Calculated properties

Ge at the coincidence interface of Cu(111) with β-Si3N4(0001) (one solute atom per 0.50 nm², matched at 9:1 surface cells, rotated by 0°, Si3N4 strained by -0.3% and -0.3%) was studied in r2SCAN (remark: this method missed its lab check; an idealized interface, with no sites tried inside the Si3N4; the conductor would break within itself first; the fracture surfaces are metastable; includes a transfer of charge that parted faces wouldn't have), where its Rice-Wang change in work of separation per solute atom, solute on the Si$_{3}$N$_{4}$ fracture surface (negative if embrittling) equals 0.12 eV and its change in interfacial work of separation ΔW$_{sep}$ per area, solute on the Si$_{3}$N$_{4}$ side after fracture equals 0.04 J/m².

substitutional Si on Ni sites at the NiAl(110)/O-terminated α-quartz SiO$_{2}$(0001) coincidence interface (solute coverage 1 atom per 1.74 nm², 15:8 coincidence cell, 30° rotation, SiO$_{2}$ strained 2.9% and 0.8%) was studied in RPBE (remark: the same calculation in r2SCAN missed its lab check; an idealized interface, with no sites tried inside the SiO2; the partner has distorted; the conductor would break within itself first; the fracture surfaces are metastable; the bare oxygen-rich face may have a lower form), where its Rice-Wang change in work of separation per solute atom, solute on the NiAl fracture surface (negative if embrittling) equals 0.04 eV.

S substituting for Cu at the metastable form of the Σ5 (310)[001] symmetric tilt grain boundary in θ-CuAl2 (one solute atom per 0.91 nm²) was studied in r2SCAN (remark: not checked against measurements), where its Rice-Wang strengthening energy per solute atom (positive = strengthening, negative = embrittling), solute left at its as-cleaved site equals -0.67 eV, its W$_{sep}$(segregated) − W$_{sep}$(clean), as-cleaved solute position equals -0.12 J/m² and its as-cleaved fracture-surface segregation energy relative to substitutional solute in bulk CuAl$_{2}$ (negative = attractive) equals -2.14 eV.

grain-boundary B in bcc Mo, S3 (111)[1$\bar{1}$0] symmetric tilt boundary (solute coverage of one atom per 0.69 nm²) was studied in RPBE (remark: only its sign in r2SCAN was checked against measurements), where its Rice-Wang change in work of separation per solute atom, solute at its most stable site on either fracture surface (negative if embrittling) equals 0.85 eV.

Within RPBE, N at the Rh Σ11 (113) symmetric tilt GB with [1$\bar{1}$0] tilt axis (fcc) (solute coverage of one atom per 0.84 nm²) (remark: only its sign in r2SCAN was checked against measurements) is found to have a Rice-Wang change in work of separation per solute atom, solute at its most stable site on either fracture surface (negative if embrittling) of -1.78 eV.

interstitial N at the coincidence interface of Al-terminated θ-CuAl2(001) with TiN(001) (one solute atom per 0.72 nm², matched at 1:4 surface cells, rotated by 0°, TiN strained by 0.3% and 0.3%) was studied in PBEsol (remark: the same calculation in r2SCAN missed its lab check; an idealized interface, with no sites tried inside the TiN), where its Rice-Wang change in work of separation per solute atom, solute on the TiN fracture surface (negative if embrittling) equals 2.22 eV.

Within RPBE, Si at the fcc Ir Σ9 (114)[1$\bar{1}$0] symmetric tilt GB (solute coverage of one atom per 1.25 nm²) (remark: only its sign in r2SCAN was checked against measurements; the parted cell's thin grains changed as it relaxed) is found to have a Rice-Wang change in work of separation per solute atom, solute at its most stable site on either fracture surface (negative if embrittling) of -0.79 eV.

Within RPBE, Ag at the fcc Cu Σ9 (221)[1$\bar{1}$0] symmetric tilt GB (solute coverage of one atom per 0.77 nm²) (remark: only its sign in r2SCAN was checked against measurements) is found to have a Rice-Wang strengthening energy per solute atom (positive = strengthening, negative = embrittling), solute left at its as-cleaved site of -0.29 eV.

Within RPBE, W segregant at the Ti-terminated Ir(111)/TiN(111) coincidence interface (solute coverage 1 atom per 1.02 nm², 16:13 coincidence cell, 13.9° rotation, TiN strained 0.8% and 0.8%) (remark: the same calculation in r2SCAN missed its lab check; an idealized interface, with no sites tried inside the TiN; the conductor would break within itself first) is found to have a Rice-Wang change in work of separation per solute atom, solute on the TiN fracture surface (negative if embrittling) of 3.71 eV.

Cl substituting for Sc at the coincidence interface of Al3Sc(111) with Ti(0001) (one solute atom per 0.87 nm², matched at 1:4 surface cells, rotated by 0°, Ti strained by -1.6% and -1.6%) was studied in RPBE (remark: the same calculation in r2SCAN missed its lab check; an idealized interface, with no sites tried inside the Ti; the conductor would break within itself first), where its Rice-Wang strengthening energy per solute atom (positive = strengthening, negative = embrittling), solute remaining on the Ti surface equals -1.47 eV.

chlorine substituting for ruthenium at the Σ7 (321)[$\bar{1}$11] symmetric tilt grain boundary in CsCl-type RuAl (solute coverage of one atom per 1.00 nm²) was studied in PBEsol (remark: not checked against measurements), where its Rice-Wang change in work of separation per solute atom, solute at its most stable site on either fracture surface (negative if embrittling) equals -3.56 eV.

As substituting for Si at the coincidence interface of B20 CoSi(001) with Ta-terminated WC-type TaN(0001) (solute coverage 1 atom per 1.54 nm², 8:21 coincidence cell, 0° rotation, TaN strained -0.5% and -1.5%) was studied in PBEsol (remark: the same calculation in r2SCAN missed its lab check; an idealized interface, with no sites tried inside the TaN; the interface was relaxed in a higher electronic state; the conductor would break within itself first), where its Rice-Wang change in work of separation per solute atom, solute on the TaN fracture surface (negative if embrittling) equals -0.33 eV.

Within RPBE, interstitial C at the coincidence interface of Pnma NiSi(010) with Ta-terminated WC-type TaN(0001) (solute coverage 1 atom per 1.42 nm², 5:19 coincidence cell, 7.4° rotation, TaN strained 3.5% and -3%) (remark: the same calculation in r2SCAN missed its lab check; an idealized interface, with no sites tried inside the TaN; the conductor would break within itself first) is found to have a Rice-Wang change in work of separation per solute atom, solute on the NiSi fracture surface (negative if embrittling) of 0.18 eV.

interstitial N at the Σ3 (112)[1-10] symmetric tilt grain boundary in L12 Al3Sc (solute coverage of one atom per 1.64 nm²) was studied in PBEsol (remark: not checked against measurements; the cut leaves faces that lie above the crystal's plain ones), where its Rice-Wang change in work of separation per solute atom, solute at its most stable site on either fracture surface (negative if embrittling) equals -0.32 eV.

Within PBEsol, S substituting for Al at the coincidence interface of Al3Sc(111) with Ru(0001) (one solute atom per 0.87 nm², matched at 3:13 surface cells, rotated by 16.1°, Ru strained by 2.7% and 2.7%) (remark: the same calculation in r2SCAN missed its lab check; an idealized interface, with no sites tried inside the Ru; the two sides sheared, so it depends on the coverage; the conductor would break within itself first) is found to have a Rice-Wang change in work of separation per solute atom, solute on the Al$_{3}$Sc fracture surface (negative if embrittling) of -0.66 eV.

Ti solute at the Σ13 (31$\bar{4}$0)/[0001] symmetrical tilt grain boundary of hcp Ru (solute coverage of one atom per 0.83 nm²) was studied in PBEsol (remark: only its sign in r2SCAN was checked against measurements), where its Rice-Wang change in work of separation per solute atom, solute at its most stable site on either fracture surface (negative if embrittling) equals -0.18 eV.

S on the Ni site at the (110) twin boundary in MnP-type NiSi (solute coverage of one atom per 0.68 nm²) was studied in RPBE (remark: not checked against measurements; the fracture surfaces are metastable), where its Rice-Wang strengthening energy per solute atom (positive = strengthening, negative = embrittling), solute left at its as-cleaved site equals -2.02 eV.

Within r2SCAN, P at the Ir(111)/β-Si$_{3}$N$_{4}$(0001) coincidence interface (solute coverage 1 atom per 1.60 nm², 25:3 coincidence cell, 30° rotation, Si$_{3}$N$_{4}$ strained 3.2% and 3.2%) (remark: this method missed its lab check; an idealized interface, with no sites tried inside the Si3N4) is found to have a Rice-Wang strengthening energy per solute atom (positive = strengthening, negative = embrittling), solute remaining on the Ir surface of -1.34 eV and a change in work of separation per unit area (solute on the Ir fracture surface) of -0.13 J/m².

interstitial O at the coincidence interface of Si-terminated CoSi2(111) with β-Si3N4(0001) (solute coverage 1 atom per 0.49 nm², 4:1 coincidence cell, 0° rotation, Si$_{3}$N$_{4}$ strained -1.2% and -1.2%) was studied in r2SCAN (remark: this method missed its lab check; an idealized interface, with no sites tried inside the Si3N4; the fracture surfaces are metastable), where its Rice-Wang change in work of separation per solute atom, solute on the CoSi$_{2}$ fracture surface (negative if embrittling) equals 0.81 eV and its change in interfacial work of separation ΔW$_{sep}$ per area, solute on the CoSi$_{2}$ side after fracture equals 0.27 J/m².

B in an interstitial site at the commensurate MoSi$_{2}$(110)/TiN(111) interface, MoSi$_{2}$ in its tetragonal form and TiN with Ti termination (solute coverage 1 atom per 0.71 nm², 4:9 coincidence cell, 0.1° rotation, TiN strained 0.9% and 0.6%) was studied in PBEsol (remark: the same calculation in r2SCAN missed its lab check; an idealized interface, with no sites tried inside the TiN; the conductor would break within itself first), where its Rice-Wang change in work of separation per solute atom, solute on the TiN fracture surface (negative if embrittling) equals 0.31 eV.

interstitial N at the coincidence interface of C54 TiSi2(001) with Ru(0001) (one impurity atom per 0.79 nm², supercell of 1:3 surface unit cells, 29.9° in-plane rotation, 2% and 1.4% strain applied to ruthenium, indexed with a < b < c) was studied in PBEsol (remark: the same calculation in r2SCAN missed its lab check; an idealized interface, with no sites tried inside the Ru; the conductor would break within itself first), where its Rice-Wang change in work of separation per solute atom, solute on the TiSi$_{2}$ fracture surface (negative if embrittling) equals -1.93 eV.

Within r2SCAN, gallium at the coincidence-lattice interface between the (111) face of Cu and the (0001) face of Ru (area per solute 0.72 nm², surface cell ratio 13:12, relative rotation 16.1°, residual Ru strain -2.7% / -2.7%) (remark: this method missed its lab check; an idealized interface, with no sites tried inside the Ru; the conductor would break within itself first) is found to have a Rice-Wang strengthening energy per solute atom (positive = strengthening, negative = embrittling), solute remaining on the Ru surface of 0.14 eV and a change in work of separation per unit area (solute on the Ru fracture surface) of 0.03 J/m².

S replacing Al at the coincidence interface between RuAl(110) and Ti(0001) (area per solute 1.26 nm², surface cell ratio 10:18, relative rotation 5.3°, residual Ti strain -2.2% / -4.2%) was studied in RPBE (remark: the same calculation in r2SCAN missed its lab check; an idealized interface, with no sites tried inside the Ti; the conductor would break within itself first), where its Rice-Wang strengthening energy per solute atom (positive = strengthening, negative = embrittling), solute remaining on the Ti surface equals -1.33 eV.

Within r2SCAN, Ti at the coincidence interface of Mo(110) with Si-terminated 3C-SiC(111) (one solute atom per 0.84 nm², matched at 6:5 surface cells, rotated by 19.5°, SiC strained by 2.3% and 0.2%) (remark: this method missed its lab check; an idealized interface, with no sites tried inside the SiC) is found to have a Rice-Wang strengthening energy per solute atom (positive = strengthening, negative = embrittling), solute remaining on the Mo surface of 0.06 eV and a change in work of separation per unit area (solute on the Mo fracture surface) of 0.01 J/m².

Pd segregant at the N-terminated Cu(111)/TiN(111) coincidence interface (solute coverage 1 atom per 0.66 nm², 4:3 coincidence cell, 30° rotation, TiN strained -2.4% and -2.4%) was studied in r2SCAN (remark: this method missed its lab check; an idealized interface, with no sites tried inside the TiN), where its Rice-Wang change in work of separation per solute atom, solute on the TiN fracture surface (negative if embrittling) equals 1.37 eV and its change in interfacial work of separation ΔW$_{sep}$ per area, solute on the TiN side after fracture equals 0.33 J/m².

the Cu(111)/bcc Ta(110) CSL heterointerface containing Pd (area per solute 0.78 nm², surface cell ratio 14:10, relative rotation 10.2°, residual Ta strain 3.1% / -2.7%) was studied in RPBE (remark: the same calculation in r2SCAN missed its lab check; an idealized interface, with no sites tried inside the Ta; the conductor would break within itself first), where its Rice-Wang strengthening energy per solute atom (positive = strengthening, negative = embrittling), solute remaining on the Cu surface equals 0.28 eV.

Cl substituting for Sc at the coincidence interface of Al3Sc(111) with N-terminated WC-type TaN(0001) (one solute atom per 0.87 nm², matched at 1:4 surface cells, rotated by 0°, TaN strained by -1.6% and -1.6%) was studied in RPBE (remark: the same calculation in r2SCAN missed its lab check; an idealized interface, with no sites tried inside the TaN; the conductor would break within itself first; the fracture surfaces are metastable), where its Rice-Wang change in work of separation per solute atom, solute on the Al$_{3}$Sc fracture surface (negative if embrittling) equals -1.93 eV.

Within r2SCAN, Al substitution for Ti at the (113) TB of C54 TiSi$_{2}$ (area per solute 0.72 nm², axis convention a < b < c) (remark: not checked against measurements; the fracture surfaces are metastable) is found to have a Rice-Wang change in work of separation per solute atom, solute at its most stable site on either fracture surface (negative if embrittling) of -0.98 eV, a change in work of separation per unit area (solute at its most stable site on either fracture surface) of -0.22 J/m² and a free-surface segregation energy ΔE$_{seg}$^FS in TiSi$_{2}$, relative to the solute on a substitutional bulk site, for the most stable site on either fracture surface (negative = segregation favored) of -2.37 eV.

Cl substituting for Si at the coincidence interface of tetragonal MoSi2(110) with Ti(0001) (area per solute 0.71 nm², surface cell ratio 4:9, relative rotation 0.1°, residual Ti strain 2.8% / 2.5%) was studied in RPBE (remark: the same calculation in r2SCAN missed its lab check; an idealized interface, with no sites tried inside the Ti; a lower structure may exist; a lower, rearranged form isn't counted; the conductor would break within itself first), where its Rice-Wang change in work of separation per solute atom, solute on the MoSi$_{2}$ fracture surface (negative if embrittling) equals -3.03 eV.

Si-site As at the symmetric tilt grain boundary with (103) boundary plane and [010] tilt axis in C11b WSi$_{2}$ (solute coverage of one atom per 1.00 nm²) was studied in r2SCAN (remark: not checked against measurements), where its Rice-Wang strengthening energy per solute atom (positive = strengthening, negative = embrittling), solute left at its as-cleaved site equals -1.14 eV, its W$_{sep}$(segregated) − W$_{sep}$(clean), as-cleaved solute position equals -0.18 J/m² and its as-cleaved fracture-surface segregation energy relative to substitutional solute in bulk WSi$_{2}$ (negative = attractive) equals -1.45 eV.

Bi at the Σ9 (221)[1-10] symmetric tilt grain boundary in fcc Au (one solute atom per 0.77 nm²) was studied in PBEsol (remark: only its sign in r2SCAN was checked against measurements), where its Rice-Wang change in work of separation per solute atom, solute at its most stable site on either fracture surface (negative if embrittling) equals -0.98 eV.

Within r2SCAN, grain-boundary H in bcc W, S3 (112)[1$\bar{1}$0] symmetric tilt boundary (solute coverage of one atom per 0.74 nm²) (remark: only its sign was checked against measurements) is found to have a Rice-Wang change in work of separation per solute atom, solute at its most stable site on either fracture surface (negative if embrittling) of -1.36 eV and a change in work of separation per unit area (solute at its most stable site on either fracture surface) of -0.30 J/m².